Computed values

[HSE06] NaCdOF (P4/mmm, No. 123): calculated band gap E_g = 1.6 eV